Simulation summary

CdPbSeTe [P4/nmm], P = 4 GPa; MACE-MPA-0 (machine-learned potential); volume: 28.0 Å³/atom
Na2MnF4 [Fmmm]; GGA-PBEsol; formation energy: -2.40 eV/atom
TiFe2Si3 [Cmmm]; PET-OMat-S (machine-learned potential); volume: 14.0 Å³/atom
In3AlAs4 [Cm], ordered, space group P1, 46% unlike pairs; MACE-MPA-0 (machine-learned potential); energy relative to the Cm order: -5.526 meV/atom
Hf3W2C2N3 [R3m]; MACE-MPA-0 (machine-learned potential) (remark: without LO-TO splitting); highest zone-center phonon frequency: 543 cm-1
YCr2AlO6 [R3], R3 order with 50% unlike pairs; r2SCAN+rVV10 (remark: not the ground state); largest spin moment on one atom: 2.601 μB; energy relative to the R3 order with 100% unlike pairs: -12.31 meV/atom
sulfuryl dichloride [Fdd2], P = 2 GPa; HSE06+D3 (remark: doubtful); hole mass (harmonic mean over directions): 5.322 m_e
Ti2WMoCo8 [P3m1]; SevenNet-l3i5 (machine-learned potential); elastic constant C44: 57.51 GPa; Poisson's ratio (Hill average): 0.365; longitudinal speed of sound in a polycrystal: 6.083 km/s; transverse speed of sound in a polycrystal: 2.803 km/s; elastic Debye temperature: 409.2 K